Compound	System	Theory	Remark	Infrared intensity per cell for polarization perpendicular to the surface [km/mol]
hydroxylated (101) face of α-cristobalite SiO2 with 4.9 OH nm⁻² present as single silanols	band of the C-O stretch of CO bonded to Ru (the lower in wavenumber of 2 such; one mode per cell) at the reacting site after the step O-H* + RuCpEt(CO)2 → O-Ru(C5H5)(CO)2* + C2H6, in-plane cell area of 1.6 nm²	GGA-PBEsol	not checked against measurements; the product may have lower forms	40